First-principles data

Pd₄CdSi₂(101) surface (space group P4₂/mnm); r²SCAN; work function φ 4.43 eV
KHo₂CuSe₄(130) surface (space group Cmcm); r²SCAN; specific surface energy 0.45 J m-2
K2PbCr2O8 (space group R-3m); r2SCAN+rVV10; electron effective mass 1.99 m₀
SmCuS₂ (space group P3m1); HSE06 (remark: 4f levels left out); computed band gap Eg 2.33 eV
wurtzite-derived Mg₂SbN₃ (space group Cmc2₁); HSEsol; atomic volume 13.2 Å^3/atom
Y₂Ag₅ (space group Ibam); r²SCAN; shear modulus 21 GPa; Young's modulus of elasticity 57 GPa
SmMoO4Cl (space group C2/m), (001) surface; r²SCAN (remark: on (001), next to Mo and O); r2SCAN activation energy for dissociation of adsorbed H₂ 1.97 eV; r2SCAN H₂(g) dissociative chemisorption barrier 1.828 eV; DFT-r2SCAN energy of side-by-side H₂ dissociation products 0.75 eV; DFT-r2SCAN transition-state energy for bond cleavage in H₂ 1.83 eV
monoclinic Bi₂Te₂O₅(TeO₃)₂; r²SCAN; net spin moment 0.00 μB per atom
In₂₇P₂₆N (space group F-43m); r2SCAN+rVV10; net spin moment 0.00 μB per atom
MgCd₂S₃ (space group Cmc2₁); r²SCAN; atomic volume 24.4 Å^3/atom
Ga₂Te₅ (space group I4/m); a fit to the RPA's screening (on r2SCAN's bands); range-separation parameter μ 1.16 Å⁻¹
ordered Mg₀.₇₅Cd₀.₂₅O (space group P-43m); r2SCAN+rVV10; enthalpy of formation -2.43 eV atom⁻¹
Cr₃Ni₇(201) surface (space group C2/m); r²SCAN; specific surface energy 2.49 J m-2
BaMgF₄ (space group Cmc2₁); a search for hops corrected in HSE06 (with a learned potential, which alone relaxed some or all structures) (remark: here with no correction for the supercell's size); activation energy for fluorine migration by the vacancy mechanism along the most favourable path, calculated with HSE06 0.208 eV
Zr₄PtSi (space group P4/mcc); r²SCAN; density 8.17 g/cm^3; energy above the convex hull of competing phases 32 meV atom⁻¹; crystal binding energy relative to isolated atoms 6.30 eV atom⁻¹; DOS at the Fermi level 0.90 per eV per atom
In₃₂BP₃₁(311) surface (space group P-43m); r2SCAN+rVV10; specific surface energy 0.98 J m-2